Q: What does HSE06 give for RbNa$_2$AuO$_2$ (Pnnm)?
A: The theoretical minimum vertical gap between the valence and conduction bands is 3.49 eV.

Task: estimate the r2SCAN+rVV10 result for BaAs$_2$P (P-1).
Answer: ρ 5.01 g cm⁻³, energy relative to competing phases 30 meV/atom, E$_{coh}$ per atom 3.76 eV/atom and DOS at E$_F$ 0.05 per eV per atom

Task: estimate the r2SCAN result for TiFePt$_2$ (P4/mmm).
Answer: largest atomic magnetic moment 2.86 μB, magnetic polarization J 0.40 T, magnitude of the spin polarisation of the Fermi-level density of states 53 % and energy of the lowest non-ferromagnetic order relative to the ferromagnetic state 85 meV per magnetic atom

Q: What does the RPA on formation and cohesion (on r2SCAN's orbitals) give for HfP$_2$S$_6$ (Fdd2)?
A: The cohesive energy in the random-phase approximation is 4.01 eV/atom and the RPA energy of formation ΔE$_f$ is -0.74 eV/atom.

Q: What does r2SCAN give for ordered Hf$_{1.5}$Ti$_{0.5}$N (Amm2)?
A: The average volume per atom is 14.6 Å^3/atom.

Q: What does revTPSS give for LaMn$_2$P$_2$ (I4/mmm) (remark: the magnetic order is undecided)?
A: The largest atomic magnetic moment is 1.67 μB, the magnetic polarization J is 0.50 T, the magnitude of the spin polarisation of the Fermi-level density of states is 18 % and the energy of the lowest non-ferromagnetic order relative to the ferromagnetic state is 4 meV per magnetic atom.

Q: What does r2SCAN give for BaNi$_{12}$Si$_6$ (R-3m)?
A: The theoretical band-gap energy is 0.00 eV.

Q: What does r2SCAN give for CdAsP (I2$_1$2$_1$2$_1$)?
A: The average volume per atom is 23.8 Å^3/atom.